DFT results

| compound | symmetry | case | theory | result | experimental value |
|---|---|---|---|---|---|
| ScGa5As | P-1 | - | r2SCAN | ρ_calc 5.52 g/cc; energy relative to competing phases 95 meV atom⁻¹; energy of cohesion 3.37 eV atom⁻¹; density of states at the Fermi energy 0.23 per eV per atom | - |
| palladium selenide Pd5Se8 | F-43m, #216 | - | r2SCAN | ρ_calc 6.70 g/cc; energy relative to competing phases 45 meV atom⁻¹; energy of cohesion 3.43 eV atom⁻¹; density of states at the Fermi energy 0.31 per eV per atom | - |
| ScIr2 | P63/mmc | - | r2SCAN | ρ_calc 14.35 g/cc; energy relative to competing phases 21 meV atom⁻¹; energy of cohesion 6.92 eV atom⁻¹; density of states at the Fermi energy 0.34 per eV per atom | - |
| AlGa2SbTe6 | P1, #1 | - | r2SCAN+rVV10 | ρ_calc 5.50 g/cc; energy relative to competing phases 20 meV atom⁻¹; energy of cohesion 3.10 eV atom⁻¹ | - |
| strontium ruthenium oxide SrRu2O4 | P21/m, #11 | - | r2SCAN | ρ_calc 6.46 g/cc; energy relative to competing phases 112 meV atom⁻¹; energy of cohesion 5.29 eV atom⁻¹ | - |
| sodium molybdenum rhenium oxide NaMoRe2O6 | P1, #1 | - | r2SCAN | ρ_calc 8.35 g/cc; energy relative to competing phases 48 meV atom⁻¹; energy of cohesion 5.68 eV atom⁻¹ | - |
| nickel silicide Ni5Si11 | Im-3m, #229 | without spin polarization | r2SCAN | ρ_calc 4.74 g/cc; energy of cohesion 4.95 eV atom⁻¹; density of states at the Fermi energy 0.131 per eV per atom | - |
| yttrium chromium molybdenum nitride YCrMoN4 | Cm, #8 | - | r2SCAN | ρ_calc 4.92 g/cc; energy relative to competing phases 120 meV atom⁻¹; energy of cohesion 5.55 eV atom⁻¹; density of states at the Fermi energy 0.14 per eV per atom | - |
| bismuth cadmium oxide Bi2Cd5O8 | I4/mmm, #139 | - | r2SCAN | ρ_calc 8.46 g/cc; energy relative to competing phases 143 meV atom⁻¹; energy of cohesion 3.30 eV atom⁻¹; density of states at the Fermi energy 0.01 per eV per atom | - |
| zirconium oxide ZrO2 | Pnma, #62 | without spin polarization | r2SCAN+rVV10 | ρ_calc 5.83 g/cc; energy of cohesion 7.67 eV atom⁻¹ | ZrO2 (monoclinic, P21/c): cohesive energy = 7.562 eV per atom (0 K); ZrO2 (phase not stated): density = 5.8 g/cm³ (ceramic, 298 K) |
| O4Se2SrV2 | P-1, #2 | - | r2SCAN+U | ρ_calc 4.20 g/cc; density of states at the Fermi energy 0.06 per eV per atom | - |
| C2FeN2S2 | C2/m, #12 | - | r2SCAN+rVV10 | ρ_calc 2.49 g/cc; energy relative to competing phases 365 meV atom⁻¹; energy of cohesion 5.05 eV atom⁻¹ | - |
| SrTeSe2 | Aea2 | - | r2SCAN+rVV10 | ρ_calc 5.15 g/cc; energy relative to competing phases 84 meV atom⁻¹; energy of cohesion 3.60 eV atom⁻¹ | - |
| copper zirconium ruthenium oxide Cu2ZrRuO6 | P1, #1 | - | r2SCAN | ρ_calc 6.21 g/cc; energy relative to competing phases 120 meV atom⁻¹; energy of cohesion 5.35 eV atom⁻¹ | - |
| LaTiO3 | R-3c | - | r2SCAN+U | ρ_calc 6.23 g/cc | - |
| MgNb3Fe2Co2Al16 | P4/mmm | - | r2SCAN | ρ_calc 4.55 g/cc; energy relative to competing phases 77 meV atom⁻¹; energy of cohesion 4.38 eV atom⁻¹; density of states at the Fermi energy 0.23 per eV per atom | - |